- lanthanum hydride (La2H5) in I41/amd: r²SCAN bulk modulus 73 GPa
- Pt5CuSi in P4/mmm: r²SCAN mean Bader basin volume (Pt) 17.5 Å³, mean Bader basin volume (Cu) 10.3 Å³, mean Bader basin volume (Si) 7.1 Å³